Computed values

When a neutral Ir interstitial in Ca2IrPd3Ga4 (P-4m2) (30-atom cell) is calculated with r²SCAN+SOC, the DOS near E_F (about ±0.4 eV) is 0.385 states/eV per atom.

We ran SG4 on the V_Rh⁰ defect in Ga1 Rh1 Y1 (Pnma, No. 62) (supercell size: 24 atoms) and found that its DOS near E_F (about ±0.4 eV) is 0.592 states/eV per atom.

We ran r²SCAN on the Zn_Ga defect (5-fold site) in Ca1 Ga6 Ni1 (P4/mmm, No. 123) (1 out of 24) (remark: doubtful: the average over energy may be far from the value at the Fermi level itself, and can even change the other way) and found that its DOS near E_F (about ±0.4 eV) is 0.259 states/eV per atom.

When the F_O defect in La4 O1 (Pm3̄m, No. 221) (25% F doping) is calculated with r²SCAN+rVV10, the DOS near E_F (about ±0.4 eV) is 1.076 states/eV per atom.

When the Al_Ge defect (site 1 of 3) in Ge4 La2 Ni3 Rh1 (C222, No. 21) (1 out of 12) is calculated with GAM, the DOS near E_F (about ±0.4 eV) is 0.678 states/eV per atom.

When the Cd_Mo defect in Mo1 N1 (P3m1, No. 156) (1 out of 18) is calculated with AM05, the DOS near E_F (about ±0.4 eV) is 0.507 states/eV per atom.

When the Na_Ta defect in rock salt TaC (1 out of 27) is calculated with mBEEF, the DOS near E_F (about ±0.4 eV) is 0.263 states/eV per atom.

We ran SG4 on PtIn2 (Fm-3m) and found that its DOS near E_F (about ±0.4 eV) is 0.378 states/eV per atom.

We ran LDA on Si substituting for As in UAs (Fm-3m) (1 in 16) and found that its DOS near E_F (about ±0.4 eV) is 3.034 states/eV per atom, its DOS spin polarization near E_F is 68.94 %, its M_tot per cell is 32.68 μ_B and its largest local spin magnetic moment μ_spin is 1.758 μ_B.

We ran r²SCAN+D3(BJ)-ATM on Ca1 Ga2 Rh3 (P6/mmm, No. 191) and found that its DOS near E_F (about ±0.4 eV) is 0.528 states/eV per atom.

When Au substituting for Pt in Pt2In3 (P-3m1) (1 in 18) is calculated with r²SCAN, the DOS near E_F (about ±0.4 eV) is 0.213 states/eV per atom.

We ran r²SCAN on the N_O defect (next to 2 Cu) in Ba2 Cu1 O3 (Immm, No. 71) (16.7% N doping) and found that its DOS near E_F (about ±0.4 eV) is 0.332 states/eV per atom.

We ran r²SCAN on the Ni_Si⁰ defect in Ni2 Sc1 Si1 (P6₃/mmc, No. 194) (supercell size: 32 atoms) and found that its DOS near E_F (about ±0.4 eV) is 0.557 states/eV per atom.

When the Br_N defect (site 2 of 2) in Al8 C3 N4 (R3̄m, No. 166) (8.33% Br doping) is calculated with HSEsol, the DOS near E_F (about ±0.4 eV) is 0.029 states/eV per atom.

When the Mn_Si defect in CaF2-type NiSi₂ (1 out of 16) is calculated with r²SCAN, the DOS near E_F (about ±0.4 eV) is 0.221 states/eV per atom, the DOS spin polarization near E_F is 1.76 %, the M_tot per cell is 4.414 μ_B and the largest local spin magnetic moment μ_spin is 3.741 μ_B.

We ran r²SCAN on La4Pd3PtP2As2O4 (Fmm2) and found that its DOS near E_F (about ±0.4 eV) is 0.365 states/eV per atom and its E_mix (ref. La₂Pd₂PAsO₂ and La₂Pt₂PAsO₂, both P4mm) is -6.859 meV per atom.

We ran MN15-L on Mo1 Pt3 (Pmmm, No. 47) and found that its DOS near E_F (about ±0.4 eV) is 0.748 states/eV per atom.

When the Sb_Te defect (site 3 of 8) in Hf1 Pt1 Te8 Zr2 (P3m1, No. 156) (1 out of 32) is calculated with r²SCAN+D3(BJ), the DOS near E_F (about ±0.4 eV) is 0.233 states/eV per atom.

When Ga1 V1 Zn2 (P4/mmm, No. 123) is calculated with rMS-RPBEl, the DOS near E_F (about ±0.4 eV) is 0.332 states/eV per atom.

We ran N12 on In1 Pd2 Sb1 (P2₁/c, No. 14) and found that its DOS near E_F (about ±0.4 eV) is 0.303 states/eV per atom.

When Pd1 Sb2 U1 (P4/nmm, No. 129) is calculated with r²SCAN, the DOS near E_F (about ±0.4 eV) is 1.082 states/eV per atom and the largest local spin magnetic moment μ_spin is 2.194 μ_B.

We ran HSE06 on Co3Pd2 (P-6m2) and found that its DOS near E_F (about ±0.4 eV) is 0.452 states/eV per atom, its DOS spin polarization near E_F is -51.25 % and its largest local spin magnetic moment μ_spin is 2.302 μ_B.

When V2NiPt3Si6 (Fmm2) is calculated with GGA-PBEsol, the DOS near E_F (about ±0.4 eV) is 0.638 states/eV per atom, the DOS spin polarization near E_F is 40.07 %, the largest local spin magnetic moment μ_spin is 0.622 μ_B and the E_mix (ref. VNi₂Si₃ and VPt₂Si₃, both P4̄m2) is 9.287 meV per atom.

When C6 Si3 Ta2 Ti1 (P3m1, No. 156) is calculated with AM05, the DOS near E_F (about ±0.4 eV) is 0.310 states/eV per atom.

When TiNi2Al5 (I4/mmm) is calculated with rMS-RPBEl, the DOS near E_F (about ±0.4 eV) is 0.328 states/eV per atom.

When the V_Ge⁰ defect (site 1 of 3) in Ge5 Sn3 (Pmm2, No. 25) (supercell size: 32 atoms) is calculated with r²SCAN, the DOS near E_F (about ±0.4 eV) is 0.233 states/eV per atom.

We ran v2-sregTM on the Zn_Ni defect in Ni4 Si1 (I4/m, No. 87) (25% Zn doping) and found that its DOS near E_F (about ±0.4 eV) is 0.501 states/eV per atom.

We ran GGA-PBEsol on the Cr_Ni defect in B2 NiAl (Pm3̄m, No. 221) (12.5% Cr doping) and found that its DOS near E_F (about ±0.4 eV) is 0.446 states/eV per atom, its DOS spin polarization near E_F is -7.05 %, its M_tot per cell is 0.814 μ_B and its largest local spin magnetic moment μ_spin is 0.774 μ_B.

When the Cr_Fe defect (next to 8 Fe) in D03 Fe₃Ga (1 out of 24) is calculated with r²SCAN, the DOS near E_F (about ±0.4 eV) is 0.765 states/eV per atom, the DOS spin polarization near E_F is -48.80 %, the M_tot per cell is 58.95 μ_B and the largest local spin magnetic moment μ_spin is 2.799 μ_B.

When Fe1 Mn2 S4 (Cm, No. 8) is calculated with SOGGA, the DOS near E_F (about ±0.4 eV) is 0.707 states/eV per atom and the largest local spin magnetic moment μ_spin is 3.390 μ_B.

We ran GGA-PBEsol on Zr substituting for Sc in ScTe (P63/mmc) (1 in 16) and found that its DOS near E_F (about ±0.4 eV) is 0.687 states/eV per atom.

When the Zr_Pt defect in L12-ordered CrPt₃ (1 out of 24) is calculated with GGA-PBEsol, the DOS near E_F (about ±0.4 eV) is 0.991 states/eV per atom, the DOS spin polarization near E_F is 60.19 % and the largest local spin magnetic moment μ_spin is 2.799 μ_B.